{"compound": "cesium hexafluorophosphate", "space_group": "R-3m", "method": "DFT-HSE06", "calculated band gap [eV]": 9.91}
{"compound": "Fr2NaLaAt6", "space_group": "Fm-3m", "method": "r2SCAN+rVV10", "calculated band gap [eV]": 3.23}
{"compound": "ZnMnCr2O6", "space_group": "R3", "method": "DFT-HSE06", "sizes of the largest moments within atomic spheres (Mn) [μB]": 2.75, "sizes of the largest moments within atomic spheres (Cr) [μB]": 2.47}
{"compound": "Zr6Bi2Sb", "space_group": "P-62m", "method": "DFT-r2SCAN", "interband ε2 (3 eV)": 12, "interband ε2 (5 eV)": 8.0}
{"compound": "NaTl3Mo2O8", "space_group": "P-3m1", "method": "r2SCAN + SOC", "valence spin splitting [meV]": 0.00, "valence spin splitting coefficient α [eV Å]": 0.00, "conduction spin splitting [meV]": 0.00, "conduction spin splitting coefficient α [eV Å]": 0.00}
{"compound": "LaMoN3", "space_group": "Ama2", "method": "DFT-r2SCAN", "energy of formation [eV/atom]": -1.08}
{"compound": "Ca3Zn2", "space_group": "P42/mnm", "method": "DFT-r2SCAN", "resistivity times mean free path along worst axis [×10⁻¹⁶ Ω m²]": 41.7}
{"compound": "YRu", "space_group": "P63/mmc", "method": "DFT-r2SCAN", "unscreened plasma energy of free electrons [eV]": 5.35, "least unscreened plasma energy over polarisations [eV]": 2.63, "lowest plasmon [eV]": 11.25, "sunlight absorbed by an opaque piece [%]": 46, "daylight through a 10 nm film [%]": 24, "width of hyperbolic range [eV]": 0.00}
{"compound": "K3P11", "space_group": "Pbcn", "method": "r2SCAN+rVV10", "mean Bader basin volume (K) [Å³]": 22.5, "mean Bader basin volume (P) [Å³]": 27.4}
{"compound": "Sc8Al", "space_group": "I4/mmm", "method": "DFT-r2SCAN", "mean Bader charge (Al) [e]": -2.43}
{"compound": "BaSr2CaS4", "space_group": "P2/m", "method": "r2SCAN+rVV10", "energy above hull [meV/atom]": 47, "cohesive energy [eV/atom]": 5.01, "density [g/cm³]": 3.62}
{"compound": "SiSeS", "space_group": "Ima2", "method": "DFT-HSE06", "calculated least direct gap [eV]": 3.37, "calculated band gap with spin-orbit coupling [eV]": 3.20}
{"compound": "BaMg3(P2O7)2", "space_group": "P21/c", "method": "r2SCAN + SOC", "r2SCAN gap with the coupling [eV]": 6.14}
{"compound": "Dy6IO12", "space_group": "R-3", "method": "DFT-HSE06", "remark": "4f moments left out", "sizes of the largest moments within atomic spheres (O) [μB]": 0.13, "sizes of the largest moments within atomic spheres (I) [μB]": 0.11}
{"compound": "Li4SrYb2P4", "space_group": "Immm", "method": "DFT-r2SCAN", "site moments (Yb) [μB]": 0.19}
{"compound": "LaTiB4", "space_group": "P6/mmm", "method": "DFT-r2SCAN", "mean Bader basin volume (La) [Å³]": 18.8, "mean Bader basin volume (Ti) [Å³]": 8.3, "mean Bader basin volume (B) [Å³]": 9.6}